Relaxed structures from a DFT study of B on Al's site at the Al core of the perfect 60° dislocation in AlAs (F-43m)

They can include metastable forms and reference structures, such as a clean host or a free molecule. Learned potentials proposed many of the starting structures, and made any amorphous part.

The defect in the dipole's cell (Al287As288B), relaxed in r2SCAN:
576
Lattice="18.933 -19.7561 -0.9002 22.6942 19.7561 0.4501 0 0 16.0645" pbc="T T T"
As 24.892 -0.418 -0.247
As 23.045 -3.695 -0.018
Al 18.338 -2.874 -0.029
Al 25.356 -2.853 -0.014
As 20.895 -6.986 0.146
Al 23.205 -6.161 0.117
As 16.096 -3.748 0.067
As 30.361 -3.425 0.139
As 20.654 -16.876 0.213
Al 23.031 -16.039 0.208
As 23.202 -13.568 0.23
Al 25.563 -12.772 0.24
As 25.623 -10.276 0.212
Al 20.945 -9.451 0.212
Al 27.965 -9.438 0.246
As 27.978 -6.913 0.173
Al 16.27 -6.192 0.218
Al 30.313 -5.99 0.234
Al 16.118 -16.057 0.273
As 16.284 -13.601 0.331
Al 18.59 -12.75 0.265
As 18.639 -10.29 0.264
Al 14.067 -9.495 0.389
As 14.012 -7.066 0.396
Al 11.626 -3.011 0.425
Al 32.88 -2.752 0.437
As 11.117 -0.631 0.353
As 11.778 -10.318 0.516
Al 9.464 -6.378 0.627
As 40.449 -0.436 0.62
As 7.144 -7.065 0.735
As 33.47 -0.342 0.714
Al 35.889 0.436 0.661
As 9.452 -3.995 0.755
As 36.5 2.847 0.787
Al 5.163 -2.844 0.89
Al 34.479 7.025 0.904
Al 32.193 3.922 0.961
As 32.157 6.322 1.006
As 5.736 -0.429 1.084
Al 8.179 0.338 1.082
Al 1.199 0.445 1.059
As 8.851 2.757 1.131
As 29.978 2.922 1.144
Al 29.849 10.28 1.113
Al 11.357 3.46 1.245
As 11.331 6.01 1.226
Al 27.596 7.063 1.186
As 13.675 9.455 1.236
As 27.551 9.488 1.208
As 25.334 6.192 1.303
Al 13.664 6.933 1.293
As 20.684 9.449 1.328
Al 16.021 10.278 1.306
Al 22.992 10.291 1.302
As 23.048 12.749 1.331
As 16.089 12.766 1.309
Al 25.356 13.606 1.291
As 16.254 2.843 1.422
Al 25.465 3.75 1.364
As 18.414 6.153 1.365
Al 20.724 6.986 1.358
Al 18.448 13.57 1.35
As 18.647 16.035 1.413
As 25.534 16.06 1.373
Al 21.023 16.883 1.419
As 14.42 -0.526 1.522
As 23.227 2.86 1.46
Al 18.564 3.686 1.452
Al 16.665 0.391 1.625
As 21.384 -0.435 1.714
As 28.587 -0.168 1.747
Al 23.651 0.425 1.701
B 30.218 1.036 1.897
As 19.53 -3.711 2
As 26.686 -3.573 2.03
Al 21.812 -2.874 1.96
As 24.433 -6.945 2.139
Al 19.712 -6.167 2.145
Al 14.92 -2.914 2.055
Al 29.047 -2.673 2.096
Al 19.539 -16.036 2.227
Al 22.055 -12.735 2.238
As 22.119 -10.261 2.221
Al 24.451 -9.435 2.21
As 17.43 -7.013 2.225
Al 26.764 -6.084 2.156
As 17.202 -16.906 2.266
As 19.724 -13.573 2.265
As 29.126 -10.323 2.268
Al 17.491 -9.464 2.276
As 31.485 -6.888 2.267
Al 15.179 -12.751 2.35
As 15.203 -10.31 2.383
Al 12.867 -6.267 2.421
Al 33.864 -6.127 2.409
As 12.742 -3.848 2.414
Al 10.635 -9.538 2.546
As 34.014 -3.643 2.459
Al 36.449 -2.868 2.522
As 10.607 -7.136 2.609
As 36.964 -0.437 2.649
Al 39.356 0.423 2.632
Al 32.276 0.765 2.607
Al 6.055 -6.217 2.765
Al 8.447 -3.106 2.801
Al 35.48 3.763 2.809
As 6.134 -3.783 2.874
As 33.186 3.028 2.946
As 35.576 6.193 2.893
Al 31.039 7.1 3.041
As 9.012 -0.733 3.106
As 2.282 -0.411 3.058
Al 4.666 0.44 3.089
As 5.236 2.871 3.112
Al 7.672 3.627 3.136
Al 28.807 3.855 3.149
As 31.001 9.508 3.099
As 7.786 6.122 3.152
As 28.76 6.272 3.164
Al 10.161 6.903 3.216
Al 12.511 10.334 3.226
Al 26.419 10.309 3.228
As 12.665 2.731 3.284
As 14.886 6.13 3.321
Al 24.178 7.012 3.315
As 17.195 9.447 3.321
As 24.131 9.461 3.302
Al 19.526 10.271 3.337
As 26.446 12.748 3.282
Al 21.924 13.58 3.349
Al 13.133 0.265 3.431
As 26.617 2.917 3.373
Al 14.993 3.642 3.392
As 21.896 6.161 3.369
Al 17.217 6.968 3.361
As 19.594 12.738 3.354
As 22.127 16.039 3.415
Al 24.466 16.913 3.395
As 19.776 2.86 3.482
Al 22.055 3.705 3.454
As 17.896 -0.439 3.677
As 24.902 -0.415 3.726
Al 20.167 0.414 3.68
Al 27.138 0.532 3.688
As 23.048 -3.692 3.994
Al 18.339 -2.872 3.985
Al 25.359 -2.851 3.996
Al 23.206 -6.159 4.131
As 16.097 -3.745 4.082
As 20.654 -16.877 4.226
Al 23.03 -16.039 4.221
As 23.202 -13.568 4.244
As 25.623 -10.276 4.226
Al 20.945 -9.45 4.226
As 20.896 -6.985 4.159
As 27.978 -6.912 4.187
Al 16.272 -6.189 4.233
Al 30.314 -5.995 4.248
As 30.363 -3.43 4.168
Al 16.113 -16.056 4.282
As 16.282 -13.6 4.344
Al 25.563 -12.772 4.253
Al 18.589 -12.749 4.278
As 18.638 -10.289 4.278
Al 27.965 -9.438 4.257
Al 14.073 -9.489 4.405
As 14.014 -7.061 4.412
Al 11.626 -3.011 4.441
As 11.119 -0.631 4.369
As 11.785 -10.306 4.533
Al 32.867 -2.73 4.453
Al 9.465 -6.378 4.643
As 40.45 -0.438 4.623
As 33.35 -0.283 4.606
Al 35.825 0.453 4.624
As 7.144 -7.064 4.751
As 9.452 -3.994 4.772
As 36.494 2.849 4.797
Al 5.164 -2.844 4.905
Al 34.489 7.039 4.923
Al 32.182 3.946 4.98
As 32.171 6.345 5.034
As 5.737 -0.429 5.099
Al 8.18 0.338 5.098
Al 1.199 0.444 5.069
As 8.851 2.757 5.147
As 29.929 3.111 5.145
Al 29.85 10.281 5.128
As 11.332 6.01 5.242
Al 27.596 7.065 5.19
As 27.551 9.49 5.216
Al 11.358 3.461 5.261
As 25.336 6.189 5.317
Al 13.664 6.933 5.309
As 20.685 9.448 5.344
As 13.675 9.455 5.252
Al 16.022 10.279 5.32
Al 22.993 10.291 5.317
As 23.049 12.749 5.347
As 16.089 12.768 5.32
Al 25.356 13.606 5.305
As 16.254 2.843 5.438
Al 25.469 3.746 5.387
As 18.415 6.153 5.381
Al 20.724 6.985 5.374
Al 18.45 13.57 5.364
As 18.648 16.035 5.421
As 25.535 16.06 5.388
Al 21.024 16.882 5.43
As 14.42 -0.525 5.538
As 23.229 2.859 5.472
Al 18.564 3.686 5.467
Al 16.665 0.391 5.64
As 21.389 -0.434 5.718
Al 23.659 0.425 5.697
As 28.274 -0.371 5.758
As 19.531 -3.709 6.014
Al 21.812 -2.874 5.973
As 26.63 -3.655 6.051
Al 14.921 -2.913 6.071
Al 28.974 -2.769 6.108
Al 30.224 0.939 6.145
Al 19.537 -16.039 6.239
As 22.109 -10.273 6.236
Al 24.439 -9.455 6.226
As 17.432 -7.01 6.24
As 24.408 -6.976 6.155
Al 19.714 -6.166 6.16
Al 26.735 -6.136 6.176
As 17.2 -16.906 6.275
As 19.72 -13.577 6.279
Al 22.05 -12.743 6.253
As 29.125 -10.322 6.282
Al 17.496 -9.46 6.292
As 31.486 -6.887 6.283
Al 15.192 -12.741 6.368
As 15.209 -10.303 6.399
Al 12.868 -6.264 6.437
Al 33.865 -6.123 6.417
As 12.743 -3.846 6.431
As 34.024 -3.635 6.456
Al 36.457 -2.862 6.53
Al 10.636 -9.533 6.563
As 10.608 -7.131 6.626
As 36.947 -0.426 6.611
Al 39.348 0.424 6.623
Al 6.055 -6.217 6.781
Al 8.448 -3.106 6.817
Al 32.638 0.697 6.79
Al 35.514 3.784 6.83
As 6.134 -3.783 6.89
As 35.592 6.21 6.912
As 33.224 3.062 6.958
As 9.013 -0.732 7.123
As 2.283 -0.413 7.07
Al 4.666 0.44 7.103
As 5.235 2.871 7.127
Al 31.034 7.112 7.061
As 31.001 9.518 7.118
Al 7.672 3.627 7.151
Al 28.776 3.924 7.153
As 7.786 6.122 7.167
As 28.74 6.327 7.199
Al 10.161 6.903 7.231
Al 12.511 10.334 7.242
Al 26.419 10.31 7.242
As 12.666 2.731 7.3
As 14.887 6.13 7.338
Al 24.18 7.011 7.331
As 17.196 9.447 7.335
As 24.131 9.461 7.317
As 26.446 12.748 7.297
Al 13.135 0.265 7.448
As 26.614 2.905 7.396
Al 14.994 3.642 7.408
As 21.897 6.16 7.384
Al 17.218 6.968 7.377
Al 19.527 10.271 7.353
As 19.595 12.739 7.368
Al 21.925 13.58 7.364
As 22.127 16.039 7.429
Al 24.467 16.911 7.411
As 19.775 2.859 7.497
Al 22.055 3.703 7.469
As 17.898 -0.439 7.691
Al 20.17 0.413 7.691
Al 27.043 0.488 7.712
As 24.822 -0.437 7.763
As 23.03 -3.708 8.013
Al 18.339 -2.872 8
Al 25.338 -2.869 8.016
Al 23.197 -6.172 8.149
As 16.097 -3.745 8.098
As 20.653 -16.877 8.239
Al 23.03 -16.041 8.236
As 25.621 -10.282 8.242
Al 20.943 -9.456 8.243
As 20.888 -6.992 8.177
As 27.976 -6.923 8.206
Al 16.273 -6.188 8.249
As 30.36 -3.431 8.18
Al 16.131 -16.054 8.302
As 23.2 -13.57 8.26
Al 25.562 -12.776 8.27
Al 18.593 -12.75 8.296
As 18.637 -10.291 8.295
Al 27.965 -9.445 8.275
Al 30.313 -5.998 8.266
As 16.289 -13.598 8.362
Al 14.074 -9.487 8.422
As 14.015 -7.06 8.428
As 11.119 -0.629 8.387
As 11.786 -10.303 8.55
Al 11.627 -3.009 8.458
Al 32.901 -2.769 8.472
As 40.445 -0.433 8.623
Al 9.465 -6.375 8.659
As 33.583 -0.376 8.733
Al 35.965 0.432 8.674
As 7.144 -7.059 8.769
As 9.453 -3.992 8.789
As 36.519 2.851 8.817
Al 5.163 -2.845 8.922
Al 34.492 7.043 8.939
Al 32.189 3.949 8.992
As 32.173 6.348 9.046
As 5.734 -0.429 9.116
Al 8.178 0.338 9.115
Al 1.196 0.445 9.077
As 29.923 3.129 9.13
Al 29.849 10.286 9.147
As 8.85 2.757 9.163
Al 27.58 7.09 9.223
As 27.545 9.509 9.242
Al 11.358 3.46 9.277
As 11.331 6.01 9.257
As 25.33 6.188 9.336
Al 13.664 6.933 9.325
As 13.675 9.455 9.268
Al 16.022 10.28 9.333
Al 22.994 10.291 9.334
As 16.088 12.769 9.331
Al 25.358 13.601 9.324
Al 25.46 3.742 9.398
As 18.417 6.153 9.397
Al 20.727 6.985 9.39
As 20.687 9.448 9.361
As 23.049 12.75 9.364
Al 18.449 13.573 9.377
As 18.649 16.039 9.432
As 25.535 16.057 9.406
Al 21.026 16.885 9.444
As 16.256 2.843 9.454
As 23.22 2.859 9.493
Al 18.566 3.686 9.484
As 14.424 -0.525 9.555
As 21.363 -0.44 9.745
Al 16.67 0.391 9.658
Al 23.623 0.421 9.732
As 28.268 -0.37 9.761
As 19.524 -3.714 10.032
Al 21.804 -2.879 9.992
Al 30.261 0.914 10.008
As 26.626 -3.657 10.066
Al 14.923 -2.913 10.088
Al 28.969 -2.768 10.119
Al 24.439 -9.458 10.242
As 24.407 -6.979 10.171
Al 19.71 -6.17 10.178
Al 26.734 -6.139 10.192
As 17.215 -16.905 10.297
Al 19.546 -16.038 10.258
As 19.724 -13.577 10.297
Al 22.053 -12.744 10.27
As 22.109 -10.274 10.253
As 29.125 -10.327 10.3
Al 17.495 -9.462 10.309
As 17.428 -7.012 10.257
As 31.485 -6.893 10.301
Al 15.193 -12.743 10.384
As 15.208 -10.304 10.415
Al 33.868 -6.143 10.439
As 12.744 -3.846 10.447
Al 12.869 -6.264 10.454
As 34.036 -3.664 10.485
Al 10.636 -9.533 10.579
As 10.609 -7.131 10.642
Al 36.471 -2.871 10.551
As 37.03 -0.447 10.665
Al 39.397 0.42 10.656
Al 6.054 -6.216 10.8
Al 8.447 -3.106 10.834
Al 32.662 0.69 10.777
Al 35.518 3.78 10.845
As 6.133 -3.782 10.908
As 35.594 6.207 10.926
As 33.226 3.06 10.969
As 9.011 -0.732 11.139
As 2.272 -0.409 11.086
Al 4.66 0.44 11.119
As 5.232 2.87 11.143
Al 31.034 7.11 11.074
As 31.001 9.517 11.134
Al 7.67 3.626 11.168
Al 28.772 3.917 11.16
As 7.785 6.119 11.184
As 28.741 6.322 11.212
Al 10.16 6.9 11.248
As 12.665 2.731 11.316
As 24.131 9.461 11.337
Al 12.51 10.33 11.259
Al 26.42 10.307 11.274
As 26.446 12.746 11.321
As 26.61 2.903 11.407
Al 14.994 3.642 11.425
As 14.887 6.13 11.354
As 21.897 6.16 11.404
Al 17.218 6.969 11.392
Al 24.18 7.012 11.35
As 17.195 9.449 11.35
Al 19.526 10.274 11.368
As 19.592 12.742 11.384
Al 21.923 13.583 11.38
As 22.124 16.044 11.446
Al 24.465 16.913 11.426
Al 13.134 0.265 11.463
As 19.775 2.859 11.517
Al 22.055 3.703 11.49
As 17.897 -0.44 11.715
Al 20.168 0.413 11.722
Al 27.05 0.49 11.726
As 24.827 -0.436 11.778
As 23.029 -3.708 12.029
Al 18.338 -2.873 12.02
Al 25.337 -2.87 12.032
As 16.097 -3.746 12.116
As 20.888 -6.992 12.193
As 27.977 -6.923 12.221
Al 23.196 -6.172 12.165
As 30.362 -3.429 12.191
As 20.655 -16.877 12.261
Al 16.133 -16.055 12.318
Al 23.031 -16.041 12.256
As 23.201 -13.57 12.278
Al 18.593 -12.75 12.312
Al 25.562 -12.776 12.287
As 18.637 -10.291 12.312
As 25.622 -10.282 12.259
Al 20.943 -9.456 12.26
Al 27.965 -9.445 12.292
Al 16.272 -6.19 12.266
Al 30.314 -5.997 12.282
As 16.289 -13.599 12.378
Al 14.073 -9.489 12.438
As 14.014 -7.061 12.445
As 11.119 -0.63 12.402
Al 11.626 -3.01 12.474
Al 32.906 -2.771 12.486
As 11.785 -10.306 12.565
Al 9.464 -6.378 12.676
As 33.601 -0.381 12.725
As 40.455 -0.435 12.668
Al 35.978 0.428 12.685
As 7.143 -7.064 12.785
As 9.452 -3.994 12.805
As 36.521 2.849 12.832
Al 5.161 -2.844 12.939
Al 32.187 3.944 13.004
Al 34.491 7.04 12.953
As 5.731 -0.427 13.131
Al 8.175 0.338 13.131
Al 1.202 0.444 13.106
As 29.921 3.12 13.134
As 32.173 6.343 13.057
As 8.849 2.757 13.18
Al 29.848 10.281 13.163
Al 11.357 3.46 13.293
As 11.331 6.009 13.275
Al 13.663 6.932 13.341
Al 27.599 7.053 13.257
As 13.675 9.454 13.285
As 27.553 9.481 13.268
Al 25.355 13.607 13.341
Al 25.466 3.746 13.41
As 18.414 6.154 13.413
As 25.334 6.189 13.355
Al 20.724 6.987 13.406
As 20.684 9.45 13.377
Al 16.022 10.276 13.353
Al 22.991 10.293 13.351
As 16.09 12.763 13.356
As 23.047 12.752 13.38
Al 18.449 13.569 13.398
As 25.532 16.062 13.422
As 16.254 2.843 13.471
As 23.228 2.858 13.512
Al 18.564 3.687 13.501
As 18.651 16.035 13.459
Al 21.027 16.885 13.466
As 14.42 -0.527 13.572
Al 16.665 0.39 13.676
As 21.388 -0.434 13.771
As 28.264 -0.371 13.778
Al 23.657 0.425 13.763
Al 30.279 0.886 13.948
Al 21.811 -2.876 14.011
As 19.53 -3.711 14.05
As 26.628 -3.657 14.08
Al 14.92 -2.915 14.104
Al 28.97 -2.766 14.13
As 24.407 -6.977 14.187
Al 19.713 -6.167 14.195
Al 26.734 -6.137 14.206
As 17.206 -16.906 14.318
Al 19.54 -16.039 14.278
As 19.722 -13.577 14.314
Al 22.051 -12.743 14.287
As 22.109 -10.274 14.27
As 29.125 -10.323 14.318
Al 17.495 -9.462 14.326
Al 24.439 -9.456 14.258
As 17.431 -7.012 14.274
As 31.485 -6.888 14.318
Al 15.19 -12.744 14.4
As 15.208 -10.306 14.432
Al 12.866 -6.267 14.47
Al 33.867 -6.136 14.459
As 12.742 -3.849 14.463
As 34.03 -3.654 14.51
Al 10.633 -9.54 14.594
Al 36.462 -2.867 14.572
As 10.606 -7.137 14.659
As 36.984 -0.438 14.712
Al 39.369 0.421 14.687
Al 6.054 -6.217 14.815
Al 8.447 -3.106 14.85
Al 32.651 0.675 14.751
As 6.133 -3.783 14.923
Al 35.511 3.777 14.857
As 35.59 6.204 14.941
As 33.221 3.047 14.978
As 2.28 -0.41 15.11
Al 4.665 0.441 15.139
Al 31.033 7.1 15.086
As 30.998 9.507 15.149
As 9.011 -0.733 15.154
As 5.235 2.871 15.162
Al 7.672 3.627 15.185
Al 28.806 3.827 15.219
As 7.786 6.122 15.202
As 28.764 6.251 15.249
As 12.665 2.73 15.332
Al 10.16 6.903 15.265
Al 12.51 10.333 15.275
Al 26.419 10.309 15.282
As 26.445 12.748 15.332
As 26.609 2.908 15.426
Al 14.992 3.641 15.441
As 14.886 6.129 15.37
As 21.895 6.161 15.418
Al 17.217 6.968 15.41
Al 24.177 7.012 15.365
As 17.195 9.447 15.37
As 24.13 9.462 15.351
Al 19.525 10.272 15.386
As 19.593 12.74 15.403
Al 21.923 13.582 15.398
Al 24.465 16.914 15.445
Al 13.133 0.264 15.479
As 19.775 2.86 15.532
Al 22.055 3.705 15.504
As 22.125 16.041 15.466
As 17.896 -0.44 15.728
Al 20.168 0.413 15.734
Al 27.127 0.521 15.783
